{"formula": "orthorhombic WGeO4", "sg": "Pnna", "case": "(010) biaxial strain, ε = -0.5%", "xc": "r2SCAN", "m_e* [m0]": 1.68}
{"formula": "tetragonal PbAl2TiO6", "sg": "P4/mmm", "xc": "LDA", "remark": "doubtful", "m_e* [m0]": 1.11}
{"formula": "cubic ScGe2TaO6", "sg": "Fm-3m", "xc": "r2SCAN", "m_e* [m0]": 0.30}
{"formula": "monoclinic hafnium titanate", "sg": "P21/m", "xc": "PBE", "remark": "doubtful", "m_e* [m0]": 2.49}
{"formula": "monoclinic Zn2Sn2P3As", "sg": "C2", "case": "(010) in-plane biaxial strain of +2%, no out-of-plane cell relaxation", "xc": "PBEsol+U", "m_e* [m0]": 0.05}
{"formula": "ferroelectric orthorhombic hafnium dioxide", "case": "under uniaxial strain of +1.6% in the [010] direction, other dimensions fixed", "xc": "rev-vdW-DF2", "m_e* [m0]": 1.83}
{"formula": "monoclinic K3Na3Cu6As4", "sg": "Cm", "case": "(001) in-plane biaxial strain of -2.25%, no out-of-plane cell relaxation", "xc": "PBEsol", "remark": "doubtful", "m_e* [m0]": 0.28}
{"formula": "LiBeAs", "sg": "P4/nmm", "case": "+1% uniaxial strain along [100]", "xc": "LDA", "m_e* [m0]": 0.31}
{"formula": "tetragonal AlBN2", "sg": "P-4m2", "case": "(110) biaxial strain, ε = -1%", "xc": "RPBE+D3", "m_e* [m0]": 0.42}
{"formula": "tetragonal GeSn5N8", "sg": "I-4", "xc": "r2SCAN", "m_e* [m0]": 0.12}
{"formula": "beta-tetrabromosilane", "case": "(100) biaxial strain, ε = +1.5%", "xc": "rev-vdW-DF2", "m_e* [m0]": 0.62}
{"formula": "gamma-CuBr", "sg": "F-43m", "xc": "PBEsol+D3(BJ)", "m_e* [m0]": 0.12, "measured": "electron mass 0.21 m_e (zinc blende)"}
{"formula": "hexagonal WSeTe", "sg": "P-6m2", "case": "(0001) biaxial strain, ε = -0.75%", "xc": "rev-vdW-DF2", "m_e* [m0]": 0.46}
{"formula": "orthorhombic AlB3N4", "sg": "Imm2", "case": "under 3 GPa", "xc": "PBEsol+D3(BJ)", "m_e* [m0]": 0.49}
{"formula": "rhombohedral SnZnSSe", "sg": "R3m", "xc": "PBEsol", "m_e* [m0]": 0.39}
{"formula": "24R-silicon carbide", "sg": "R3m", "case": "(0001) in-plane biaxial strain of +3%, no out-of-plane cell relaxation", "xc": "optB88-vdW", "m_e* [m0]": 0.43, "measured": "unstrained SiC (alpha, wurtzite, P63mc): electron mass 0.6 m_e (300 K)"}
{"formula": "MgGeO2", "sg": "P4/nmm", "xc": "rev-vdW-DF2", "m_e* [m0]": 0.44}
{"formula": "molybdenum(IV) sulfide", "case": "ultrathin sheet, ε = +3% along the shortest lattice translation, zero transverse strain", "xc": "r2SCAN", "m_e* [m0]": 0.40}
{"formula": "trigonal BaTiCO", "sg": "P3m1", "xc": "PW91", "remark": "doubtful", "m_e* [m0]": 1.52}
{"formula": "trigonal YLuO3", "sg": "P3m1", "xc": "PBE", "m_e* [m0]": 0.48}
{"formula": "α-Sr3P2O8", "sg": "R-3m", "case": "under uniaxial strain of +1% in the [11-20] direction", "xc": "WC", "m_e* [m0]": 0.43}
{"formula": "rhombohedral CaPdBr6", "sg": "R-3", "xc": "GLLB-SC", "remark": "doubtful", "m_e* [m0]": 3.66}
{"formula": "orthorhombic Na3AgS2", "sg": "Ibam", "case": "(001) biaxial strain, ε = +1%", "xc": "PBE", "m_e* [m0]": 0.39}
{"formula": "rhombohedral MgBi2TiO6", "sg": "R-3", "xc": "revPBE", "m_e* [m0]": 0.46}